[DFT-r2SCAN] Hf4ZrTiN6 [P3], neutral N interstitial, 36-atom cell: maximum host-atom displacement = 0.587 Å
[TPSS] InSb-I, Al substitutional on In, 1/16 substitution (remark: doubtful: it includes the strain energy of another functional's geometry): energy of substitution = -0.04 eV
[PBEsol+DMFT] Fe3Al2 [Fdd2], (010) surface, 12.3 Å film: largest persistent d-electron local moment in the paramagnet = 2.107 μB, maximum instantaneous local moment of a d shell = 2.472 μB
[r²SCAN+D3(BJ)] GaCl [#12], two-dimensional crystal, 2 ML: hole conductivity effective mass (directional harmonic mean) = 0.116 m_0
[HSEsol] WTi3O8 [P2/m]: mean density of states in a window of roughly ±0.4 eV centred on E_F = 0.330 states/eV per atom
[DFT-PBEsol] Pt₅MgP [#123]: mean density of states in a window of roughly ±0.4 eV centred on E_F = 0.414 states/eV per atom
[PET-MAD-S 1.6+D3(BJ) (machine-learned potential)] CdAt2 [R-3m]: bulk elastic modulus = 18 GPa
[DFT-PBEsol] Mg3ZnSi4N8 [P1], O substituting for N (site 2 of 8), 6.25% O: net spin magnetic moment per cell = 0.924 μB, maximum local spin moment = 0.187 μB